[r2SCAN+rVV10] TlMgNpCl6 in P-31c, #163: energy above hull (E_hull) = 87 meV/atom, cohesive energy = 3.95 eV per atom, crystallographic density Dx = 4.16 g/cm³, ΔHf (incl. SOC) = -2.019 eV per atom